crystal	system	functional	remark	result
the CsCl-type RhAl(110) / C11b WSi2(110) junction	listed from the bottom up, matched at 11:8 surface cells, strained by up to 2.1%, each crystal's close-packed rows turned from the last one's by 13°	PBEsol+SOC + Landauer transport	the same calculation in r2SCAN missed its lab check on sharp joins of pure metals; an idealized interface; sensitive to the cell, as the crystal has few channels	resistance-area product 15.0 fΩ m²; average reflection probability for electrons incident from the lower RhAl 88.3 %; mean R for electrons entering the interface from the upper WSi₂ 60.9 %; Landauer–Büttiker conductance per unit area 0.04982 ×10¹⁵ S/m²
GaN(0001) with co-adsorbed H on surrounding sites	reaction H2(g) + C2H5* → H* + C2H6(g) (exchange with a surface group; the molecule's H atom bonds to the surface group's C atom, and the rest of the molecule stays on the surface) at a surface Ga atom, 0.75 ML H coverage, H on an adjacent Ga, 1.05 nm² surface cell	rev-vdW-DF2//r²SCAN+rVV10	not checked against measurements	barrier height referenced to the adsorbed state 1.00 eV; apparent activation energy (TS relative to the separated reactants) 0.83 eV; backward barrier from the adsorbed products 1.28 eV; Ea,overall incl. desorption (largest energy increase from any state to a later one) 1.00 eV
loss of one H atom from adsorbed CH₃OH to the surface, forming CH₂OH* and H*, on Si-terminated WSi₂(112) in the tetragonal phase	-	optB88-vdW//rev-vdW-DF2	not checked against measurements	reaction energy E_rxn, non-interacting separate adsorbates -0.47 eV
gaseous Mo(cyclo[C(CH2CH2)CHCHCHCHCH])(PhEt)	PhEt: ethylbenzene	ωB97X-D3(BJ)	-	electric dipole magnitude 0.43 D